Compound & System & Method & Remark & Mean Ni–Ta bond distance across the interface between added atoms and substrate [Å] & Mean Si–Ta bond distance across the interface between added atoms and substrate [Å] \\
\hline
NiSi(010) surface (MnP prototype) with one tantalum adatom per simulation cell & periodic surface cell of 114 Å² & r2SCAN & - & 2.70 & 2.51 \\
slab of NiSi(010) (MnP prototype) topped by a thin Ta layer that was melted and then quenched & layer atom density 26 per nm², sample mean (N = 2), simulation cell area 114 Å² & r2SCAN & a learned potential made the layer & 2.87 & 2.69 \\